[HSE06] o-hafnium oxide in Pca2_1, La-on-Hf substitution complexed with a Mg-on-Hf substitution, in its lowest form at each charge (remark: the supercell may bias an open shell's anisotropy; not checked against measurements): slope of the formation energy with tensile biaxial strain in the (001) plane (charge 0) = -152 meV/%, slope of the formation energy with tensile strain under uniaxial stress along [100] (charge 0) = 59 meV/%